When orthorhombic PbCl3 (Pmmn) is calculated with r2SCAN+rVV10, the nearest-neighbour Cl–Cl distance is 2.61 Å and the nearest-neighbour bond length d(Pb–Cl) is 2.95 Å.

When hexagonal CeIr3Si2 (P6/mmm) is calculated with r2SCAN, the nearest-neighbour bond length d(Ir–Si) is 2.44 Å and the nearest-neighbour bond length d(Ce–Si) is 3.23 Å.

We ran r2SCAN on orthorhombic Mg5ZrAu6 (Immm) and found that its nearest-neighbour bond length d(Mg–Au) is 2.84 Å and its nearest-neighbour bond length d(Zr–Au) is 2.86 Å.

We ran r2SCAN on hexagonal La10Ge3Te3 (P-62m) and found that its nearest-neighbour bond length d(La–Ge) is 3.14 Å, its nearest-neighbour La–La distance is 3.19 Å and its nearest-neighbour bond length d(La–Te) is 3.19 Å.

When tetragonal Y3Rh4Zn (P4/mmm) is calculated with r2SCAN, the nearest-neighbour Rh–Rh distance is 2.71 Å, the nearest-neighbour bond length d(Rh–Zn) is 2.72 Å and the nearest-neighbour bond length d(Y–Rh) is 2.90 Å.

We ran r2SCAN on tetragonal Fe2RuSi (P4mm) and found that its nearest-neighbour bond length d(Fe–Si) is 2.45 Å, its nearest-neighbour Fe–Fe distance is 2.46 Å and its nearest-neighbour bond length d(Ru–Si) is 2.48 Å.

When trigonal Ca2Au2SbAs (P3m1) is calculated with r2SCAN, the nearest-neighbour bond length d(Au–As) is 2.63 Å, the nearest-neighbour bond length d(Au–Sb) is 2.64 Å, the nearest-neighbour bond length d(Ca–As) is 3.19 Å and the nearest-neighbour bond length d(Ca–Au) is 3.19 Å.

When orthorhombic MgNi5 (Cmmm) is calculated with r2SCAN, the nearest-neighbour Ni–Ni distance is 2.43 Å and the nearest-neighbour bond length d(Mg–Ni) is 2.52 Å.

We ran r2SCAN+rVV10 on monoclinic C10H16Br4Se (C2/c) and found that its nearest-neighbour bond length d(C–H) is 1.09 Å, its nearest-neighbour bond length d(C–Br) is 1.96 Å, its nearest-neighbour bond length d(C–Se) is 2.00 Å and its nearest-neighbour bond length d(Se–Br) is 2.56 Å.

We ran r2SCAN on orthorhombic KMnN2 (Cmce) and found that its nearest-neighbour bond length d(Mn–N) is 1.72 Å and its nearest-neighbour bond length d(K–N) is 2.83 Å.

We ran r2SCAN on orthorhombic palladium disulfide (Pnnm) and found that its nearest-neighbour S–S distance is 2.03 Å and its nearest-neighbour bond length d(Pd–S) is 2.43 Å.

We ran r2SCAN+rVV10 on tetragonal PbEu2SnTe4 (P4/mmm) and found that its nearest-neighbour bond length d(Sn–Te) is 3.21 Å, its nearest-neighbour bond length d(Eu–Te) is 3.24 Å and its nearest-neighbour bond length d(Pb–Te) is 3.24 Å.

We ran r2SCAN on orthorhombic ScPdAl (Pnma) and found that its nearest-neighbour bond length d(Pd–Al) is 2.54 Å and its nearest-neighbour bond length d(Sc–Pd) is 2.71 Å.

When rhombohedral Hf2Ta5Co6 (R-3m) is calculated with r2SCAN, the nearest-neighbour Co–Co distance is 2.42 Å, the nearest-neighbour bond length d(Ta–Co) is 2.52 Å, the nearest-neighbour Ta–Ta distance is 2.70 Å and the nearest-neighbour bond length d(Hf–Co) is 2.79 Å.

We ran r2SCAN on triclinic Ag3Mg4Mo6O24 (P-1) and found that its nearest-neighbour bond length d(Mo–O) is 1.73 Å, its nearest-neighbour bond length d(Mg–O) is 2.01 Å and its nearest-neighbour bond length d(Ag–O) is 2.17 Å.

We ran r2SCAN+rVV10 on monoclinic GeN2I2 (C2/m) and found that its nearest-neighbour N–N distance is 1.09 Å and its nearest-neighbour bond length d(Ge–I) is 3.00 Å.

We ran r2SCAN on BiAsO3 (P21/c) and found that its nearest-neighbour bond length d(As–O) is 1.75 Å and its nearest-neighbour bond length d(Bi–O) is 2.14 Å.

When V4RuRh3 (Pmc21) is calculated with r2SCAN, the nearest-neighbour V–V distance is 2.48 Å, the nearest-neighbour bond length d(V–Rh) is 2.59 Å and the nearest-neighbour bond length d(V–Ru) is 2.60 Å.

We ran r2SCAN on tetragonal Zr4TiN5 (I4/m) and found that its nearest-neighbour bond length d(Ti–N) is 2.23 Å and its nearest-neighbour bond length d(Zr–N) is 2.25 Å.

We ran r2SCAN+U on cubic Ca3Ti2Si3O12 (Ia-3d) and found that its nearest-neighbour bond length d(Si–O) is 1.64 Å, its nearest-neighbour bond length d(Ti–O) is 2.06 Å and its nearest-neighbour bond length d(Ca–O) is 2.38 Å.

We ran r2SCAN on YInSi (Cmcm) and found that its nearest-neighbour Si–Si distance is 2.41 Å, its nearest-neighbour bond length d(In–Si) is 2.89 Å and its nearest-neighbour bond length d(Y–Si) is 2.95 Å.

When C6H8B2O4 (P-1) is calculated with r2SCAN+rVV10, the nearest-neighbour bond length d(H–O) is 0.98 Å, the nearest-neighbour bond length d(C–H) is 1.08 Å, the nearest-neighbour bond length d(B–O) is 1.37 Å and the nearest-neighbour C–C distance is 1.39 Å.

When orthorhombic TiV14Mo (Cmmm) is calculated with r2SCAN, the nearest-neighbour V–V distance is 2.56 Å, the nearest-neighbour bond length d(Ti–V) is 2.62 Å and the nearest-neighbour bond length d(V–Mo) is 2.62 Å.

We ran r2SCAN+U on monoclinic CaCo(SO4)2 (C2/m) and found that its nearest-neighbour bond length d(S–O) is 1.46 Å, its nearest-neighbour bond length d(Co–O) is 2.01 Å and its nearest-neighbour bond length d(Ca–O) is 2.36 Å.

When ErPtF7 (P21/c) is calculated with r2SCAN, the nearest-neighbour bond length d(Pt–F) is 1.93 Å and the nearest-neighbour bond length d(Er–F) is 2.13 Å.

We ran r2SCAN+rVV10 on monoclinic CaLaY2Se4 (P2/m) and found that its nearest-neighbour bond length d(Y–Se) is 2.86 Å, its nearest-neighbour bond length d(Ca–Se) is 2.94 Å and its nearest-neighbour bond length d(La–Se) is 3.00 Å.

We ran r2SCAN on CaPt12B6 (R-3m) and found that its nearest-neighbour bond length d(Pt–B) is 2.10 Å and its nearest-neighbour bond length d(Ca–B) is 3.48 Å.

We ran r2SCAN on orthorhombic Na2PdAuIn4 (Amm2) and found that its nearest-neighbour bond length d(Pd–In) is 2.77 Å, its nearest-neighbour bond length d(Au–In) is 2.84 Å, its nearest-neighbour bond length d(Na–Pd) is 2.91 Å and its nearest-neighbour bond length d(Na–Au) is 2.93 Å.

When KSbTe2S6 (R3) is calculated with r2SCAN+rVV10, the nearest-neighbour bond length d(Te–S) is 2.36 Å, the nearest-neighbour bond length d(Sb–S) is 2.58 Å and the nearest-neighbour bond length d(K–S) is 3.21 Å.

We ran r2SCAN on cubic Sc3Rh4Ga8 (Fm-3m) and found that its nearest-neighbour bond length d(Rh–Ga) is 2.55 Å, its nearest-neighbour bond length d(Sc–Ga) is 2.75 Å and its nearest-neighbour bond length d(Sc–Rh) is 2.80 Å.

When hexagonal KCdBO3 (P6_3/mmc) is calculated with r2SCAN, the nearest-neighbour bond length d(B–O) is 1.39 Å, the nearest-neighbour bond length d(Cd–O) is 2.32 Å and the nearest-neighbour bond length d(K–O) is 2.72 Å.

When orthorhombic BaCaCdBi2 (Cmc2_1) is calculated with r2SCAN+rVV10, the nearest-neighbour bond length d(Cd–Bi) is 2.93 Å, the nearest-neighbour bond length d(Ca–Bi) is 3.22 Å and the nearest-neighbour bond length d(Ba–Bi) is 3.52 Å.